DFT results

cubic InRu₂Nb (space group Fm-3m, cubic) | optB88-vdW (remark: doubtful: it includes the strain energy of another functional's geometry) | ΔHf: -0.21 eV per atom
tetragonal Pd₃ScAl₂ (space group P4/mmm, tetragonal) | WC | ΔHf: -0.90 eV per atom
monoclinic TaTiMg₂N₄ (space group P2/m, monoclinic) | SevenNet-0 (machine-learned potential) | ΔHf: -1.27 eV per atom
WRu5 (space group P-62m) | HSE06 | ΔHf: -0.05 eV per atom
tetragonal Zr₆CN₅ (space group P4/mmm, tetragonal) | r2SCAN | ΔHf: -1.82 eV per atom
tetragonal Ag₅Nb (space group P4/mmm, tetragonal) | PBEsol | ΔHf: 0.09 eV per atom
tetragonal Ga₅ZnLu (space group P4/mmm, tetragonal) | HSE06 | ΔHf: -0.23 eV per atom
trigonal Cd₃S₂Se (space group P31m, trigonal) | LDA (remark: doubtful: it includes the strain energy of another functional's geometry) | ΔHf: -0.61 eV per atom
monoclinic In₂Ga₂Te₅Se (space group Cm, monoclinic) | r2SCAN+D3(BJ) | ΔHf: -0.42 eV per atom
tetragonal PtTiSc₂N (space group P4/mmm, tetragonal) | PET-OMat-S (machine-learned potential) | ΔHf: -1.24 eV per atom
Ag2PbBr4 (space group C2/m) | LDA (remark: doubtful: it includes the strain energy of another functional's geometry) | ΔHf: -0.72 eV per atom
trigonal GaPbTlF₆ (space group P3, trigonal) | HSE06 (remark: doubtful: it relaxed to a cell whose proportions differ from the given one's by over 8%) | ΔHf: -2.46 eV per atom
monoclinic ScInRb₂S₄ (space group P2/m, monoclinic) | RPA@r2SCAN | ΔHf: -1.61 eV per atom
RbAlO2 (space group I-42d) | LDA (remark: doubtful: it includes the strain energy of another functional's geometry) | ΔHf: -2.89 eV per atom
TiV4AlC2 (space group P-6m2) | WC (remark: doubtful: it includes the strain energy of another functional's geometry) | ΔHf: -0.47 eV per atom
cubic InZnAuTi (space group F-43m, cubic) | HSE06 (remark: doubtful: it includes the strain energy of another functional's geometry) | ΔHf: -0.12 eV per atom
Sb4Se3 (space group R-3m) | optPBE-vdW | ΔHf: -0.19 eV per atom
tetragonal AuCa₂Sb (space group P4/mmm, tetragonal) | PET-OMat-S (machine-learned potential) | ΔHf: -0.86 eV per atom
half-Heusler SnCoTa (space group F-43m, cubic) | r2SCAN | ΔHf: -0.26 eV per atom
CdIn2SiAs2P2 (space group Fmm2) | PBEsol | ΔHf: -0.17 eV per atom
rhombohedral TlLi₂AsCl₆ (space group R-3, rhombohedral) | MACE-MPA-0 (machine-learned potential) | ΔHf: -1.32 eV per atom
hexagonal Al₃Cu₃Ir₂ (space group P-62m, hexagonal) | optB88-vdW | ΔHf: -0.47 eV per atom
hexagonal PdAgH₃ (space group P6₃/mmc, hexagonal) | r2SCAN | ΔHf: 0.17 eV per atom
tetragonal In₃CuBa (space group I-4m2, tetragonal) | LDA (remark: doubtful: it includes the strain energy of another functional's geometry) | ΔHf: -0.28 eV per atom